Calculated properties

When the (101) surface of delta′-Ti2N (I41/amd) is calculated with r2SCAN, the work function is 2.85 eV.
When La2Y2O (P4/mmm) is calculated with r2SCAN, the Wulff shape elongation is 1.04, the equilibrium morphology flatness is 1, the area fraction of the dominant facet family in the Wulff shape is 32 %, the average surface energy of the equilibrium crystal shape is 0.973 J/m², the formation energy of a 5 nm nanoparticle is -1.024 eV per atom and the equilibrium crystal shape (ECS) sphericity Ψ is 0.95.
We ran r2SCAN on the (114) surface of Ca2Pt7GaP3 (I-4m2) and found that its γ_surf is 1.22 J/m².
We ran r2SCAN on a H interstitial in wurtzite InN and found that its binding energy of a single interstitial H atom is -0.79 eV, its relaxation volume of one H interstitial is 11.9 Å^3 and its change in total magnetic moment of the cell on adding one H atom is 0.00 μ_B.
We ran r2SCAN+rVV10 on ZnPdY(2 1 0) surface (Pnma, orthorhombic) and found that its γ_surf is 1.36 J/m².
We ran r2SCAN+rVV10 on rock salt ScAs (Fm-3m, cubic) and found that its mass per unit volume is 4.90 g/cm³, its cohesive energy per atom is 5.25 eV per atom and its N(EF) is 0.109 per eV per atom. Experiment gives it a cohesive energy of 227 kcal/mol (six-coordinate structure).
When Nb₅B₆ (Cmmm, orthorhombic) is calculated with r2SCAN, the net magnetization is 0.00 Bohr magnetons per atom.
We ran r2SCAN+rVV10, against HSE06's band edges on an As atom occupying a Te lattice site in AlMg₂AgTe₄ (I-42m, tetragonal) and found that its acceptor charge transition level referenced to the VBM is 0.89 eV and its depth of the defect's deepest level from the nearer band edge is 0.89 eV.
When Ba2NiOsO6 (Fm-3m) is calculated with r2SCAN, the formation energy from the elements is -2.06 eV per atom.
When In₄Ir₄Ba₃ (I-43m, cubic) is calculated with r2SCAN, the mass per unit volume is 9.56 g/cm³, the decomposition energy ΔEd (compound minus competing phases) is 39 meV/atom, the cohesive energy per atom is 4.44 eV per atom and the N(EF) is 0.90 per eV per atom.
When Mo₃InSe₃(10-10) surface (P6₃/m, hexagonal) is calculated with the study of adsorption in HSE06+D4 (starting from r2SCAN's structures) (remark: at this coverage), the energy of adsorption of hydrogen from D4-corrected HSE06 is 0.78 eV, the OH adsorption energy (HSE06+D4) is -0.18 eV and the E_ads(H) − E_ads(OH) (HSE06+D4) is 0.96 eV.
We ran r2SCAN on Sn₃Zn₂O₈(0001) surface (P6₃mc, hexagonal) (remark: may be polar) and found that its γ_surf is 0.57 J/m².
When IrNi₃Si₄(0 1 1) surface (P2₁/m, monoclinic) (no spin) is calculated with RPBE, the work function is 4.54 eV.
When TcMg₂Sc₃ (Cmmm, orthorhombic) is calculated with r2SCAN+rVV10, the theoretical E_gap is 0.00 eV.
When In₂BiTe₃(0 1 0) surface (Immm, orthorhombic) is calculated with RPBE, the γ_surf is 0.09 J/m².
We ran r2SCAN on the (31-1) surface of TiTaMo (C2/m) and found that its work function is 3.70 eV.
When Sb₄Te₃Se₃ (Cm, monoclinic) is calculated with the study of doping limits (r2SCAN+rVV10, against HSE06's band edges), the CBM energy minus n-type Fermi-level pinning energy is 0.064 eV and the lowest Fermi level attainable by p-type doping, referenced to the VBM is -0.54 eV.
We ran r2SCAN on the (001) surface of BaIrIn4 (Pmma) (remark: on (001), C next to Ba, H to Ba and In) and found that its CH₄ dissociation barrier relative to the adsorbed molecule at the r2SCAN level is 1.34 eV, its dissociative adsorption barrier of gas-phase CH₄ (r2SCAN) is 1.207 eV and its r2SCAN saddle-point energy for CH₄ dissociation is 1.21 eV.
When InMgCuTe₃(2 0 1) surface (C222₁, orthorhombic) is calculated with r2SCAN+rVV10, the γ_surf is 0.54 J/m².
We ran r2SCAN on CaCu5-type Ni₅Th and found that its net magnetization is 0.23 Bohr magnetons per atom.
When Hg₂Sr(11-22) surface (P6/mmm, hexagonal) is calculated with r2SCAN+rVV10 (remark: perhaps lowered by a distortion), the γ_surf is 0.72 J/m².
When Hf₃CrSr₂₄O₃₂ (P4/mmm, tetragonal) is calculated with r2SCAN (remark: the magnetic order is undecided), the net magnetization is 0.03 Bohr magnetons per atom.
We ran r2SCAN+rVV10 on HoLiSe₂ (R-3m, rhombohedral) and found that its shear elastic modulus is 30 GPa and its Young's modulus (Y) is 75 GPa.
When a P interstitial in Ru₇Mo (P-6m2, hexagonal) is calculated with r2SCAN, the binding energy of a single interstitial P atom is -2.33 eV, the relaxation volume of one P interstitial is 17.8 Å^3 and the change in total magnetic moment of the cell on adding one P atom is 0.00 μ_B.
We ran r2SCAN on NiZr₂P(1 0 0) surface (P2₁/m, monoclinic) (no spin) and found that its work function is 4.05 eV.
We ran r2SCAN on the (001) surface of Rh2Si (Pnma) and found that its γ_surf is 2.25 J/m².
We ran r2SCAN on the (110) surface of L10 FePd (P4/mmm) and found that its work function is 4.50 eV.
We ran r2SCAN on AlPdMg (Imma, orthorhombic) and found that its formation energy from the elements is -0.65 eV per atom.
We ran r2SCAN on CoTmSi (Pnma, orthorhombic) and found that its formation energy from the elements is -0.73 eV per atom.
We ran r2SCAN on BaGeTeO6 (P-6c2) (remark: without LO-TO splitting) and found that its highest-frequency Γ mode without LO–TO splitting is 734 cm^-1.
We ran r2SCAN+rVV10 on CrMgLuS₄ (Imma, orthorhombic) and found that its cell volume per atom is 20.9 Å³/atom.
We ran r2SCAN+rVV10 on TaZr₅Si₄(1 2 0) surface (P4/m, tetragonal) and found that its work function is 4.25 eV.